DFT results

hexagonal GaNiPtSc (11-20) surface (P63mc), t_film = 10.4 Å by SOGGA => work function 4.25 eV